r2SCAN+rVV10 predicts that Bi_3 supported on the 0.5 ML (2×1) phase of O chemisorbed in the threefold hollows of W(110) (lowest-energy 3D or upright configuration) has a r_min(Bi-Bi) within the cluster of 3.06 Å, a nearest-neighbor distance to a surface O atom of 2.87 Å, a Bader net charge on the supported cluster (positive = electron-deficient) of 0.22 e, a Hirshfeld-partitioned net spin moment on the supported cluster of 0.8 Bohr magnetons and an adhesion energy of the cluster to the support, without cluster relaxation energy (positive = attractive) of 4.36 eV.